First-principles data

[HSE06] O-decorated Si dangling bond with three Si back-bonds near the nitrided SiO2/Si(001) interface, d_int = 1.4 Å (in Si, from interface #1) (remark: one site in one model; the passivant also bonds to other atoms; the defect moves or rebonds away from this site; this method missed its lab check): isotropic hyperfine coupling constant A_iso of the 29Si nucleus with the most spin density, charge state 0 = -440.0 MHz
[HSE06] interstitial H near the interface of pseudomorphic Si on Si0.75Ge0.25(001), 4.1-Å depth in Si0.75Ge0.25 relative to interface 1, 2 Si first neighbours at q = +1 versus 1 at q = -1 (remark: one site in one model; this method missed its lab check): isotropic hyperfine coupling constant A_iso of the 29Si nucleus with the most spin density, charge state 0 = -124.2 MHz
[HSE06] Ga dangling bond (backed by two As and one O) with Si in place of the Ga near the interface of Al2O3 on Ga-terminated GaAs(001), depth 0.5 Å in GaAs from interface 2, between its lower cation-terminated (001) face and Al2O3 (remark: one site in one model; this method missed its lab check): isotropic hyperfine coupling constant A_iso of the 29Si nucleus with the most spin density, charge state -1 = -58.1 MHz
[HSE06] vacancy on the C site near the SiO2-on-4H-SiC(1-100) interface, site bonded to 1 O + 3 Si, 4H-SiC region, 0.2 Å from interface 1 (remark: one site in one model; the defect moves or rebonds away from this site; its rebonding leaves an atom further out short of a bond; this method missed its lab check): isotropic hyperfine coupling constant A_iso of the 29Si nucleus with the most spin density, charge state -1 = -94.7 MHz
[HSE06] Ge vacancy near the SiO2/strained Si0.75Ge0.25(110) interface (in-plane lattice parameter of Si), 2.9 Å from interface 1 on the Si0.75Ge0.25 side, at a site with 1 Ge and 3 Si nearest neighbours (remark: one site in one model; this method missed its lab check): isotropic hyperfine coupling constant A_iso of the 29Si nucleus with the most spin density, charge state +1 = -171.7 MHz
[HSE06] O vacancy plus H close to the interface between monoclinic-phase HfO2(001) and amorphous SiO2, within non-crystalline SiO2, 6.2 Å from interface no. 1 (remark: one site in one model; the passivant doesn't stay bonded at the defect; this method missed its lab check): isotropic hyperfine coupling constant A_iso of the 29Si nucleus with the most spin density, charge state +2 = -633.9 MHz
[HSE06] substitutional N on a threefold-coordinated Si site with three Si neighbors near the Si2N2O/Si(001) interface, d_int = 1.0 Å (in Si, from interface #2) (remark: one site in one model; this method missed its lab check): isotropic hyperfine coupling constant A_iso of the 29Si nucleus with the most spin density, charge state -1 = -475.9 MHz
[HSE06] Ge vacancy near the relaxed Si0.25Ge0.75(001)/SiO2 interface, 3.3 Å from interface 2 on the Si0.25Ge0.75 side, at a site with 3 Ge and 1 Si nearest neighbours (remark: one site in one model; this method missed its lab check): isotropic hyperfine coupling constant A_iso of the 29Si nucleus with the most spin density, charge state -1 = -317.3 MHz